| Compound | Symmetry | Case | Functional | Remark | Result |
|---|---|---|---|---|---|
| hexagonal Cd3SSeTe (10-10) | P6_3mc | 3.8 Å film | HSE | - | calculated band gap 2.26 eV |
| orthorhombic BaAl2Se2Te2 | Cccm | neutral aluminum vacancy (VAl), 28-atom cell | BLYP | - | calculated widest gap near the Fermi level 0.875 eV; calculated gap between filled and empty levels 0.148 eV |
| tetragonal Sr3Ir4Sn4 | I-42m | neutral iridium antisite on the tin site (IrSn), 33-atom cell | r²SCAN | - | density of states within about 0.4 eV of the Fermi level 0.429 states/eV per atom |
| tetragonal TiMnGa4 | P4/mmm | hafnium dopant on a titanium site (HfTi), 1 in 4 | vdW-DF-C09 | - | density of states within about 0.4 eV of the Fermi level 0.329 states/eV per atom |
| rhombohedral CaPuO4 (11-20) | R-3m | 5.8 Å film | GGA-PBEsol | doubtful | work function 4.17 eV |
| orthorhombic ordered VSe0.5S0.5 | Pmc2_1 | - | LDA | doubtful: it includes the strain energy of another functional's geometry | energy of formation -0.86 eV/atom |
| cubic ZrPdNiSn | F-43m | hafnium dopant on a zirconium site (HfZr), 1 in 8 | GGA-PBEsol | - | density of states within about 0.4 eV of the Fermi level 0.509 states/eV per atom |
| monoclinic V9Mo (1 1 0) | C2/m | 8.0 Å film | r²SCAN-L | - | work function 4.22 eV |
| CdI2-type HfTe2 | - | - | rev-vdW-DF2 | - | density of states within about 0.4 eV of the Fermi level 0.252 states/eV per atom |
| hexagonal TiPdGe | P-62m | lead dopant on a germanium site (PbGe) (next to 6 Pd and 3 Ti), 16.7% Pb | r²SCAN | - | lattice constant a 6.701 Å; lattice constant c 3.755 Å; mean distance from the doped site to its 9 nearest neighbours 2.784 Å; change in volume per atom 4.380 % |
| monoclinic Co6AgCu | C2/m | neutral silver antisite on the cobalt site (AgCo) (next to 3 Ag, 8 Co and 1 Cu), 32-atom cell | GGA-PBEsol | - | density of states within about 0.4 eV of the Fermi level 1.115 states/eV per atom; spin polarisation near the Fermi level -70.87 %; net spin moment of the cell 38.1 μB; largest spin moment on one atom 1.710 μB |
| monoclinic TlHfS2F (0 1 0) | P2_1/m | 3.6 Å film | r²SCAN+SOC | doubtful: it includes the strain energy of another functional's geometry | surface energy 0.37 J/m2 |
| monoclinic BaMg9Al3 | C2/m | silver dopant on a magnesium site (AgMg) (10-fold site), 1 in 36 | HSE | - | substitution energy -0.49 eV |
| LiMnF4 | P21/c | - | HSE | - | shortest distance between two atoms 1.821 Å |
| trigonal CsMnBiCl6 | P312 | - | MACE-MPA-0 (machine-learned potential) | without LO-TO splitting | top optical phonon 245 cm-1 |
| tetragonal ordered Cs0.5Li0.5Cl (0 0 1) | P4/nmm | 9.4 Å film | LDA | doubtful: it includes the strain energy of another functional's geometry | surface energy 0.13 J/m2 |